S substituting for Cu at the (211) twin boundary in θ-CuAl2, one solute atom per 0.74 nm²
functional: r2SCAN
remark: not checked against measurements; the solute relaxes over 1 Å off that site
segregation energy from its most stable form, off the lattice sites beside an empty Cu site, in bulk CuAl2 (negative if bound) (most stable site): -0.50 eV